compound, case, functional, remark, IR intensity per cell with the field normal to the surface [km/mol]
"Si(100)-(2×1), with one OH and one H on each dimer, and every OH on the same side of the row", "band of the rock of CH3 bonded to C (mixed with the skeletal bend at N bonded to two C and Hf; skeletal bend at Hf bonded to three N and O; the 3rd highest in wavenumber of 3 such; one mode per cell) at the reacting site after the step O-H* + Hf(NEtMe)4 → O-Hf(NEtMe)3* + HNEtMe, 1.2 nm² cell", r²SCAN+rVV10, "not checked against measurements; this method's intensities are noisy on Si and Ge, and weak ones by twofold or more; the product may have lower forms", 0.6
low-cristobalite SiO2(101) (single-silanol coverage: 4.9 nm⁻²), "band of the skeletal bend at CH bonded to two C and Hf (the higher in wavenumber of 2 such; 2 modes per cell) at the reacting site after the step O-H* + Hf(MeCp)2Me(OMe) → O-Hf(MeCp)2(OMe)* + CH4, 1.6 nm² cell", r²SCAN+rVV10, not checked against measurements; the product may have lower forms, 15